At the DFT-r2SCAN level, tetragonal Sr3Fe2RhO9 [No. 123] shows a magnetic moment of 0.6 μB/atom.

According to DFT-PBE, CaMn3Fe3GeP3 [P-6m2] has a magnetic moment of 0.8 μB/atom.

At the DFT-r2SCAN level, hexagonal ThNiSb [No. 189] (remark: the magnetic order is undecided) shows a magnetic moment of 0.1 μB/atom.

According to r2SCAN+rVV10, hexagonal RbHgAs [No. 194] has a magnetic moment of 0.0 μB/atom.

At the DFT-r2SCAN level, orthorhombic ZrRhSi [No. 62] shows a magnetic moment of 0.0 μB/atom.

At the DFT-r2SCAN level, monoclinic TlCr3O8 [No. 12] shows a magnetic moment of 0.0 μB/atom.

According to DFT-PBE, hexagonal LiReO4 [No. 186] has a magnetic moment of 0.0 μB/atom.

According to DFT-r2SCAN, Li12BaSr4 [P-6m2] has a magnetic moment of 0.1 μB/atom.

According to DFT-r2SCAN, rhombohedral Li2Ni3CuGe2 [No. 160] has a magnetic moment of 0.0 μB/atom.

According to DFT-r2SCAN, cubic LuZn2 [No. 227] has a magnetic moment of 0.0 μB/atom.

At the DFT-r2SCAN level, tetragonal HfNi2B2 [No. 139] shows a magnetic moment of 0.0 μB/atom.

At the r2SCAN+U level, orthorhombic Mo2O3 [No. 60] shows a magnetic moment of 0.0 μB/atom.

At the DFT-r2SCAN level, tetragonal ErAgF4 [No. 123] (remark: 4f moments left out) shows a magnetic moment of 0.0 μB/atom.

At the r2SCAN+rVV10 level, rhombohedral BaTeF6 [No. 166] shows a magnetic moment of 0.0 μB/atom.

According to r2SCAN+rVV10, orthorhombic CsCoSe2 [No. 71] has a magnetic moment of 0.0 μB/atom.

At the r2SCAN+rVV10 level, cubic Cs2HgCoCl6 [No. 225] shows a magnetic moment of 0.0 μB/atom.

According to DFT-r2SCAN, 4H-BaRhO3 [No. 194] has a magnetic moment of 0.2 μB/atom.

At the r2SCAN+D4 level, trigonal Sb2Te2S [No. 164] shows a magnetic moment of 0.0 μB/atom.

According to r2SCAN+U, Li5Ti3O8 [R-3m] (remark: the magnetic order is undecided) has a magnetic moment of 0.0 μB/atom.

At the DFT-r2SCAN level, LaAuPb [F-43m] shows a magnetic moment of 0.0 μB/atom.

At the DFT-PBEsol level, tetragonal V9As [No. 83] shows a magnetic moment of 0.0 μB/atom.

According to r2SCAN+rVV10, orthorhombic ZnGaSbTe [No. 31] has a magnetic moment of 0.0 μB/atom.

According to DFT-r2SCAN, monoclinic HfGeF8 [No. 15] has a magnetic moment of 0.0 μB/atom.

At the r2SCAN+rVV10 level, Li4CuAlSe4 [P21] shows a magnetic moment of 0.0 μB/atom.